First-principles data

A surface In atom (bonded to 5 O, and to Cl of the adsorbate; 0.8 Å below the adsorbate-free surface's top heavy atom) beside reacted ZrCl4 (split into Cl3Zr (on In and O) and Cl (on In)) on bare bixbyite In2O3(111) (coverage 0.56 per nm²) was studied in PBEsol ΔSCF on r2SCAN+rVV10 geometries (remark: its lab check passed, but had no case like this; other products may be lower), where its ΔE<sub>B</sub>(In 3d5/2) relative to the substrate line equals -0.06 eV.

In_5 on single-layer MoSe<sub>2</sub> (without surface reaction) was studied in rev-vdW-DF2 (remark: the same calculation in r2SCAN+rVV10 missed its lab check; a larger cell may hold a lower, longer shape), where its ΔE(upright or heaped − flat-lying) equals 0.12 eV.

Within r2SCAN, an O atom (bonded to 2 In and 2 Zn; 3.19 Å from the defect) at an O vacancy (charge 0; the missing O was bonded to 1 In and 3 Zn; nearest metals Zn at 1.6 Å, Zn at 1.8 Å, Zn at 1.8 Å, In at 2.6 Å and Zn at 3.1 Å) in a-InZnO (In:Zn = 1:3) (remark: not checked against measurements; a learned potential made the glass; with the core hole its sign may differ) is found to have an O 1s binding energy shift in the initial-state approximation, relative to the O mean in the pristine film of -0.04 eV and an initial-state oxygen 1s core-electron binding energy minus that of the same atom without the defect of 0.01 eV.

Within RPBE//rev-vdW-DF2, the reaction Ru(Me-amd)2(CO)2* → Ru(CH3NC(CH3)NCH2)(Me-amd)(CO)2* + H* on Al-terminated RuAl(100) precovered with 14.9 Al per nm² (1.61 nm² cell, Me-amd: N,N'-dimethylacetamidinate) (remark: the surface itself rearranges; the layer is metastable; it binds differently on the clean surface) is found to have a ΔE<sub>TS</sub> relative to the clean surface (gas-phase reference for both) of 0.19 eV.

Within ωB97M-V/SMD//B3LYP-D4, the aqueous-phase hydrolysis of the Y-O linkage by H<sub>3</sub>O⁺ in the Y(OH)F(H<sub>2</sub>O)-OY(OH)<sub>2</sub>(H<sub>2</sub>O) cluster representing Y<sub>2</sub>O<sub>3</sub> (microsolvated by 3 additional H2O, c(etchant) = 1 mol/L, bond hydrolysis) (remark: this method missed its lab check; the metal has fewer neighbors than in many solids, so may react far more easily than its film; the metal may hold too few waters; ωB97M-V's barriers on metals are below measured ones; forms with a further bridge, which can be much lower, were left out) is found to have an effective activation Gibbs energy at 25 °C (maximum rise above the lowest preceding minimum, reactants included) of 50.8 kJ mol⁻¹ and a per-bond log10 TST rate (rate in s⁻¹) for 1 M etchant at T = 25 °C of 3.9.

the decomposition of adsorbed SiH<sub>3</sub>Cl to adsorbed SiH<sub>3</sub> and adsorbed Cl on silicon-terminated C54 TiSi<sub>2</sub>(111) with 5.9 preadsorbed iodine atoms per square nanometer (in-plane cell area 1.36 nm²) was studied in RPBE//rev-vdW-DF2 (remark: the layer has a lower arrangement that the search missed; the surface itself rearranges; the path may rise further; only an estimate, as no saddle converged; the reactant is unbound in this method, so this means little), where its activation barrier relative to the adsorbed reactant equals 1.12 eV.

CH(ads) on Ir(100) (in-plane cell area 1.19 nm²) was studied in rev-vdW-DF2, where its average formation energy per adsorbate at a coverage of 0.8 nm⁻², relative to gas-phase CH<sub>4</sub> and H<sub>2</sub> equals 0.16 eV, its average formation energy per adsorbate at a coverage of 3.4 nm⁻², relative to gas-phase CH<sub>4</sub> and H<sub>2</sub> equals 0.16 eV, its average formation energy per adsorbate at a coverage of 5.0 nm⁻², relative to gas-phase CH<sub>4</sub> and H<sub>2</sub> equals 0.24 eV, its average formation energy per adsorbate at a coverage of 6.7 nm⁻², relative to gas-phase CH<sub>4</sub> and H<sub>2</sub> equals 0.29 eV, its average formation energy per adsorbate at a coverage of 7.6 nm⁻², relative to gas-phase CH<sub>4</sub> and H<sub>2</sub> equals 0.42 eV and its average formation energy per adsorbate at a coverage of 8.4 nm⁻², relative to gas-phase CH<sub>4</sub> and H<sub>2</sub> equals 0.52 eV.

Within ωB97M-V/SMD//B3LYP-D4, the aqueous cleavage of the Ge-Ge bond of GeH2-Ge on an edge of a ten-atom cage cut from germanium and capped with H, as on a (100) face (a cluster model of germanium) by OH⁻ (adduct-free direct pathway, 1 M etchant, 3 added explicit waters) (remark: this method missed its lab check) is found to have a Gibbs energy change ΔG for forming the prereaction complex from the separated reactants at 25 °C of 22.7 kJ mol⁻¹, a Gibbs energy of activation Δ‡G at 25 °C for step 1 (germanium–oxygen bond formation, germanium–germanium bond cleavage and hydrogen transfer) referenced to the separated reactants of 81.8 kJ mol⁻¹, a ΔG of the intermediate vs. separated reactants (bond broken, new group bound to the center, 25 °C) of 70.3 kJ mol⁻¹, a TS2 free energy referenced to the free reactants (H-transfer step, T = 25 °C) of 116.0 kJ mol⁻¹ and a ΔG(separated reactants → product complex) at 25 °C of 54.2 kJ mol⁻¹.